First-principles data

Formula	Space group	System	Functional	Remark	Result
single W atom on suspended 1H-MoS2 monolayer with a 21.8° 5-7 tilt grain boundary having Mo-Mo bonds	-	-	rev-vdW-DF2 on r²SCAN+rVV10 geometries	the same calculation in r2SCAN+rVV10 missed its lab check	−ΔE_ads at the most stable site, relative to the free atom 6.87 eV; ΔE_TS for atom permeation, referenced to the gas-phase atom -6.33 eV; energy of the lowest-energy site referenced to the adatom on the pristine sheet -4.73 eV; energy of the penetration transition state referenced to the adatom on the pristine sheet -4.19 eV
NiAl	Pm-3m	substitutional Mg on the Ni site (Mg_Ni)	LAK + defect scattering theory	not checked against measurements	specific residual resistivity (dilute limit) 3.30 μΩ cm per at.%
solid Sn(C8H15N2)2 (C8H15N2 has SMILES CC(C)(C)N=C1CCC[N-]1)	-	molecular crystal, space group P21/c, Z = 4 in the primitive cell	rev-vdW-DF2	-	density 1.481 g/cc; lattice repeat distance along the unique axis 18.808 Å
freestanding (01-12)-oriented α-Ga2O3 (corundum structure, R-3c) film 6 cation layers thick	-	indexed with a = 5.0 Å, b = 5.0 Å, c = 13.4 Å, no adsorbates	PBEsol on r²SCAN+rVV10 geometries	not checked against measurements	surface energy (mean of both faces) 1.40 J m-2; energy relative to the bulk β (C2/m) phase 410.8 meV per cation; energy of the crystal that it was cut from relative to the bulk β (C2/m) phase 24.7 meV per cation; absolute electrostatic potential energy difference between the vacuum regions on either side of the slab 0.00 eV